{"compound": "MgAuSb", "space_group": "P63/mmc", "method": "r2SCAN", "ΔEf [eV/atom]": -0.16}
{"compound": "La4Au3Cu", "space_group": "Pmm2", "method": "optB88-vdW", "remark": "doubtful: it includes the strain energy of another functional's geometry", "ΔEf [eV/atom]": -0.66}
{"compound": "CaRuN3", "space_group": "Cmcm", "method": "PET-OMat-S (machine-learned potential)", "ΔEf [eV/atom]": -0.23}
{"compound": "C42H24N16Te2", "space_group": "P-1", "method": "HSE06+D3(BJ)", "remark": "doubtful: the cell isn't fully relaxed", "ΔEf [eV/atom]": 0.21}
{"compound": "CrMn2Ni", "space_group": "Fm-3m", "method": "MS-B86bl", "remark": "doubtful", "ΔEf [eV/atom]": -0.10}
{"compound": "Ti4MoSi3", "space_group": "Cmmm", "method": "PBEsol", "ΔEf [eV/atom]": -0.60}
{"compound": "Y2PdZn", "space_group": "P4/mmm", "method": "PBEsol", "ΔEf [eV/atom]": -0.62}
{"compound": "WMg6", "space_group": "Fm-3m", "method": "revTPSS", "ΔEf [eV/atom]": 0.39}
{"compound": "Rb3SbF6", "space_group": "R3", "method": "PBEsol", "ΔEf [eV/atom]": -2.64}
{"compound": "SrCaHf2O6", "space_group": "P4/mmm", "method": "MACE-MPA-0 (machine-learned potential)", "ΔEf [eV/atom]": -3.46}
{"compound": "ScCu4P2", "space_group": "P42/mnm", "method": "PBEsol", "ΔEf [eV/atom]": -0.54}
{"compound": "Al2STe2", "space_group": "Imm2", "method": "BLYP", "ΔEf [eV/atom]": -0.90}